DFT results

Crystal & Case & Method & Remark & Result \\
\hline
OH/H-terminated Si(100)-(2×1), one of each per dimer, with all OH groups on the same side of the dimer row & reaction O-H* + MoO2Cl2 → O-MoO2Cl* + HCl (first ligand exchange), periodic surface cell, 1.18 nm² & r2SCAN+rVV10 & not checked against measurements & adsorption energy before reaction (negative if bound) -0.95 eV; reaction energy (from the separated reactants to the separated products) -0.21 eV; reaction energy (from the separated reactants to the adsorbed products, before desorption) -0.35 eV; desorption energy of the gaseous product 0.15 eV \\
α-cristobalite SiO2(101) with 4.9 single silanols per nm² & reaction O-AlMe2* + OH → O-AlMe(OH)* + Me (ligand's substitution by a radical; following O-H* + AlMe3 → O-AlMe2* + CH4; the grafted Al is bonded to one O and one OH of the surface), 1.63 nm² cell & HSE06-D3(BJ)//r2SCAN+rVV10 with a CCSD(T) cluster correction & not checked against measurements; an electron probably moves on adsorption; the surface has already gained unpaired spins & adsorption energy before reaction (negative if bound) -2.05 eV \\